First-principles data

Within HSE06 + SOC, holes in ScCuSrSe2S (Cmcm) is found to have a thermoelectric power at 300 K and a carrier density of 1e+18 cm⁻³ of 429 μV/K, a thermoelectric power at 300 K and a carrier density of 1e+19 cm⁻³ of 240 μV/K, a thermoelectric power at 300 K and a carrier density of 1e+20 cm⁻³ of 105 μV/K and a thermoelectric power at 300 K and a carrier density of 1e+21 cm⁻³ of 44 μV/K.

ScYLa2O6 (P21/c) was studied in DFT-r2SCAN, where its La root mean square displacement (1D RMSD) at 298 K equals 0.077 Å, its Y root mean square displacement (1D RMSD) at 298 K equals 0.065 Å, its Sc root mean square displacement (1D RMSD) at 298 K equals 0.065 Å and its O root mean square displacement (1D RMSD) at 298 K equals 0.092 Å.

Within DFT-r2SCAN, YLaO2Se (P21/m) (at 600 K) is found to have a phonon thermal conductivity along the a axis of 1.8 W m-1 K-1, a lattice thermal conductivity along the b axis of 4.2 W m-1 K-1 and a lattice thermal conductivity κl in the c direction of 2.6 W m-1 K-1.

Within r2SCAN+rVV10, bismuth tellurochloride (P63mc) is found to have a F_vib including zero-point energy at 50 K of 17 meV per atom, a F_vib including zero-point energy at 100 K of 9 meV per atom, a F_vib including zero-point energy at 200 K of -21 meV per atom, a F_vib including zero-point energy at 298 K of -63 meV per atom, a F_vib including zero-point energy at 600 K of -237 meV per atom and a F_vib including zero-point energy at 1000 K of -528 meV per atom.

Within DFT-r2SCAN, Ba2InAlO5 (P63/mmc) is found to have an E above hull of 18 meV per atom, an E_coh per atom of 5.48 eV per atom and a D_calc of 5.61 g cm⁻³.

Holes in K4CdBr6 (R-3c) was studied in r2SCAN + SOC (remark: The holes are so heavy that they may hop rather than move in bands, which the calculation assumes), where its thermoelectric power at 300 K and a carrier density of 1e+18 cm⁻³ equals 736 μV/K, its thermoelectric power at 300 K and a carrier density of 1e+19 cm⁻³ equals 538 μV/K, its thermoelectric power at 300 K and a carrier density of 1e+20 cm⁻³ equals 340 μV/K and its thermoelectric power at 300 K and a carrier density of 1e+21 cm⁻³ equals 149 μV/K.

Within DFT-r2SCAN, Fe7Co (Im-3m) is found to have an average on-site force constant of Fe of 179 N/m and an average on-site force constant of Co of 182 N/m.

Within DFT-r2SCAN, suolunite (Ca2Si2O5(OH)2·H2O) (Fdd2) is found to have a maximum phonon frequency of 3276 cm-1, a highest long-wavelength LO phonon frequency ωLO of 3276 cm-1, an average phonon frequency of 747 cm-1, a Debye temperature θD from the average phonon frequency of 1433 K, a widest gap in the phonon density of states of 1057 cm-1 and an E_ZPE of 138.9 meV per atom.

SrCaGe (Pnma) was studied in HSE06 + SOC, where its ni(600 K) equals 1.1e+16 cm⁻³ and its ni(900 K) equals 4.2e+17 cm⁻³.

Within DFT-r2SCAN, Cu2La2CaO6 (I4/mmm) is found to have a pressure coefficient dω/dp of the highest optical phonon of 7.7 cm-1/GPa, a −d ln ω_max/d ln V of 1.72, a lowest Grüneisen parameter among modes from 50 cm-1 upward of 0.86 and a bulk modulus of elasticity of 146 GPa.

FeBa2SbS5 (Pnma) was studied in r2SCAN+rVV10 and PBEsol+U, where its static dielectric constant equals 13.5.

NiScTeO6 (P42nm) was studied in r2SCAN+U, where its E above hull equals 93 meV per atom, its D_calc equals 5.46 g cm⁻³ and its formation energy with SOC equals -1.851 eV per atom.

Within r2SCAN+rVV10, Sn2Sb2Se5 (P-3m1) is found to have an average on-site force constant of Sn of 50 N/m, an average on-site force constant of Sb of 65 N/m and an average on-site force constant of Se of 60 N/m.

Co3U2Ge (P63/mmc) was studied in DFT-r2SCAN, where its F_vib including zero-point energy at 50 K equals 30 meV per atom, its F_vib including zero-point energy at 100 K equals 26 meV per atom, its F_vib including zero-point energy at 200 K equals 6 meV per atom, its F_vib including zero-point energy at 298 K equals -24 meV per atom, its F_vib including zero-point energy at 600 K equals -161 meV per atom and its F_vib including zero-point energy at 1000 K equals -402 meV per atom.

MoMg3N4 (Pmn21) was studied in DFT-r2SCAN, where its band center of the strongest IR absorption equals 694 cm-1, its IIR of the strongest band equals 2059 km/mol, its summed IR intensity ΣI_IR equals 8199 km/mol and its highest polar LO phonon frequency equals 882 cm-1.

Within r2SCAN+U, Ni2SrO4 (P21/m) is found to have a u_rms(Sr) along a at 298 K of 0.090 Å, a b-axis RMS displacement of Sr at 298 K of 0.069 Å, an rms vibrational amplitude of strontium in the c direction at 298 K of 0.098 Å, a u_rms(Ni) along a at 298 K of 0.056 Å, a b-axis RMS displacement of Ni at 298 K of 0.068 Å and an rms vibrational amplitude of nickel in the c direction at 298 K of 0.062 Å.